Simulation summary

r2SCAN predicts that InRhO3 in Pnma has a net magnetization of 0.00 μB per atom.
r2SCAN predicts that hexagonal Sr4Cd3Si5 in P-6m2 has a net magnetization of 0.00 μB per atom.
r2SCAN+U gives CaAg2O4 in I41/a a net magnetization of 0.00 μB per atom.
r2SCAN predicts that triclinic FePt8 in P-1 has a net magnetization of 0.64 μB per atom.
r2SCAN+rVV10 gives trigonal Sn2As2Te5 in P-3m1 a net magnetization of 0.00 μB per atom.
r2SCAN+rVV10 gives monoclinic LiTaSe3 in C2 a net magnetization of 0.00 μB per atom.
r2SCAN+U gives cubic CaFe3Ti4O12 in Im-3 (remark: the magnetic order is undecided) a net magnetization of 0.60 μB per atom.
r2SCAN predicts that B1 zirconium carbide has a net magnetization of 0.00 μB per atom.
r2SCAN+rVV10 gives trigonal MgBe2N2 in P-3m1 a net magnetization of 0.00 μB per atom.
HSE06 gives rhombohedral Y6TeO12 in R-3 a net magnetization of 0.00 μB per atom.
r2SCAN+U predicts that rhombohedral FeF3 in R-3c has a net magnetization of 0.00 μB per atom.
HSE06+D3 predicts that Cd2SeS in I-42d has a net magnetization of 0.00 μB per atom.
r2SCAN+U predicts that monoclinic ordered LiNiGa0.5Al0.5O3 in C2 has a net magnetization of 0.00 μB per atom.
r2SCAN gives Y2WO6 in P2/c a net magnetization of 0.00 μB per atom.
HSE06 gives triclinic Cu4W5O17 in P-1 a net magnetization of 0.00 μB per atom.
PBE0 predicts that Sr4Hf3TiO12 in P-1 has a net magnetization of 0.00 μB per atom.
r2SCAN+U predicts that monoclinic Na4Cu3FeO8 in P2/m (remark: the magnetic order is undecided) has a net magnetization of 0.01 μB per atom.
r2SCAN gives tetragonal Fe3Pt4Cu in P4/mmm a net magnetization of 1.37 μB per atom.
r2SCAN+rVV10 gives rosiaite-type calcium metaantimonate a net magnetization of 0.00 μB per atom.
r2SCAN+U gives cubic RbUO3 in Pm-3m a net magnetization of 0.00 μB per atom.
HSE06+D3 gives NaZn2InTe4 in I-42m a net magnetization of 0.00 μB per atom.
r2SCAN+rVV10 predicts that tetragonal ScMg2Sn in P4/mmm has a net magnetization of 0.00 μB per atom.
r2SCAN gives orthorhombic Y4ThAs5 in Immm a net magnetization of 0.00 μB per atom.
r2SCAN gives orthorhombic TiMoAs2 in Pmc2_1 a net magnetization of 0.00 μB per atom.